orthorhombic Ba2PbF6 (Immm, no. 71)
functional: HSE06
computed energy band gap: 6.34 eV

Rb2BaSn2Se4 (C2/m)
functional: WC
remark: doubtful: it includes the strain energy of another functional's geometry
heat of formation: -1.05 eV atom⁻¹

monoclinic Sc6InS4 (P21/m, no. 11), neutral missing Sc atom (3-fold site), 44 atoms per supercell
functional: PBEsol
density of electronic states g(E) within roughly 0.4 eV on either side of the Fermi level: 0.557 states/eV per atom

tetragonal TaWRu6 (P4/mmm, no. 123), neutral interstitial B, 32 atoms per supercell
functional: r²SCAN
largest displacement of a host atom: 0.110 Å

rhombohedral CaLaPTe (R3m, no. 160), (11-20) surface plane, thickness t = 19.5 Å
functional: HSE12
ionization potential (IP): 4.44 eV

CdZn4SeTe4 (Imm2), (100) surface, 6.4 Å film
functional: BEEF-vdW
electron affinity: 3.90 eV

tetragonal Ta4AlSi (P4/mcc, no. 124), neutral missing Ta atom, 24 atoms per supercell
functional: HSE06
density of electronic states g(E) within roughly 0.4 eV on either side of the Fermi level: 0.420 states/eV per atom

tetragonal Ag2InGaTe4 (I-42m, no. 121), (100) surface plane, thickness t = 15.7 Å
functional: HSE06
mean distance to the closest neighbouring atom: 2.718 Å
extent of the slab's atomic coordinates along the surface normal: 15.47 Å
minimum nearest-neighbour distance: 2.642 Å

Ca2O2Cl3 (C2/m)
functional: OFR2
density of electronic states g(E) within roughly 0.2 eV on either side of the Fermi level: 0.634 states/eV per atom

orthorhombic Co3Si (Pmmn, no. 59), (100) surface plane, thickness t = 7.9 Å
functional: PBEsol
density of electronic states g(E) within roughly 0.2 eV on either side of the Fermi level: 1.176 states/eV per atom
spin polarization P close to the Fermi level: -56.09 %
maximum atom-resolved spin moment: 1.341 μ_B

WMnFeAl (F-43m), (110) surface, 8.2 Å film
functional: MACE-MPA-0 (machine-learned potential)
surface energy σ: 2.29 J m⁻²

orthorhombic HfCrAl4 (Pmma, no. 51), (001) surface plane, thickness t = 13.1 Å
functional: HSE06
net spin moment: 0.51 μB/atom

monoclinic Be12Ti (C2/m, no. 12), neutral Ti-on-Be antisite defect (12-fold site), 26 atoms per supercell
functional: r²SCAN
mean outward relaxation of the nearest neighbours around the defect: 0.200 Å
largest displacement of a host atom: 0.808 Å

monoclinic K4AuBr2Cl (P2/m, no. 10)
functional: LDA
effective mass of electrons: 0.64 m₀

Mg3HfMn2N6 (C2/m)
functional: r²SCAN
remark: not the ground state; doubtful
effective mass of electrons: 0.52 m₀

Ti3Sb (I4/mcm), (100) surface, 10.4 Å film
functional: PET-OMat-S (machine-learned potential)
surface energy σ: 1.23 J m⁻²

orthorhombic TaW3Mo4 (Immm, no. 71), (100) surface plane, thickness t = 7.9 Å
functional: r2SCAN+SOC
computed energy band gap: 0.00 eV

rhombohedral potassium hexafluoroplatinate(V) (R-3m, no. 166)
functional: PBEsol
density of electronic states g(E) within roughly 0.2 eV on either side of the Fermi level: 1.380 states/eV per atom
arithmetic mean of the Voigt and Reuss shear moduli: 7.43 GPa
Hill Young's modulus EH: 19.55 GPa
elastic stiffness c11: 29.42 GPa
elastic stiffness c12: 15.77 GPa
elastic stiffness c13: 9.07 GPa

MgGeP2 (Fdd2)
functional: HSE06
V/N: 21.9 Å³/atom

rhombohedral Ta3Mo4 (R-3m, no. 166), (0001) surface plane, thickness t = 13.0 Å
functional: EAM (force field)
surface energy σ: 2.68 J m⁻²

orthorhombic Cd4Zn3Te7 (Imm2, no. 44), neutral interstitial Cu, 28 atoms per supercell
functional: HSE06
remark: doubtful
computed widest band gap in the vicinity of the Fermi level: 0.400 eV
total magnetic moment per cell: 0.250 μ_B
maximum atom-resolved spin moment: 0.045 μ_B

MgScRhPd (F-43m)
functional: r²SCAN
a: 6.365 Å
density: 7.175 g/cm³
mean distance to the closest neighbouring atom: 2.756 Å
minimum nearest-neighbour distance: 2.756 Å

monoclinic CdZn5S5Se (Cm, no. 8), neutral Se-on-S antisite defect (site 1 of 5), 36-atom supercell, elemental reference states
functional: PBEsol
E_f: 0.37 eV

tetragonal La2RuPt3P4 (P-4m2, no. 115), Sc incorporated on the La sublattice, 1-in-8 replacement
functional: r²SCAN
substitution energy E_sub: 1.54 eV